Calculated properties

Cleavage along the (10-10) plane of SiC [P6<sub>3</sub>mc, hexagonal] (6H polytype, a cut that shares one atomic plane's atoms between the two sides, with Si and C outermost on both sides) was studied in r²SCAN (remark: this cut was chosen for its relaxed work, and a flat one may break fewer bonds; on a k-mesh that may miss the band edges), where its calculated band-gap energy at an unrelaxed cleavage opening of 1.05 Å equals 0.86 eV, its calculated band-gap energy at an unrelaxed cleavage opening of 1.4 Å equals 0.34 eV, its calculated band-gap energy at an unrelaxed cleavage opening of 1.9 Å equals 0.23 eV, its calculated band-gap energy at an unrelaxed cleavage opening of 2.6 Å equals 0.09 eV and its calculated band-gap energy at an unrelaxed cleavage opening of 3.6 Å equals 0.24 eV.
CoSi [P2<sub>1</sub>3, cubic] (B20 structure, in tension along [100], other stresses relaxed) was studied in GGA-PBEsol, where its true stress σ at a tensile strain of 15% equals 22.1 GPa, its true stress σ at a tensile strain of 17.5% equals 23.4 GPa, its true stress σ at a tensile strain of 20% equals 24.5 GPa, its true stress σ at a tensile strain of 22.5% equals 25.2 GPa, its true stress σ at a tensile strain of 25% equals 25.4 GPa and its true stress σ at a tensile strain of 27.5% equals 25.0 GPa.